First-principles data

Q: What does PBEsol on HSE06 geometries give for a Si-for-Ga substitution paired with a H interstitial defect in cubic gallium(III) phosphide (charge +1, spin 1/2, about C3v symmetry, nucleus: P with 1 Si at 2.24 Å and 3 Ga at 2.38 to 2.41 Å, 4.31 Å from the atom with the most spin, mean of 3 alike) (remark: this charge is never the stable one; the isotropic part lacks core polarization; in a test radical the isotropic part was over 25% off the all-electron value)?
A: The isotropic hfcc a(³¹P) is 5.55 MHz and the anisotropic part of the ³¹P hyperfine tensor, (A∥ − a_iso)/2 is 7.61 MHz.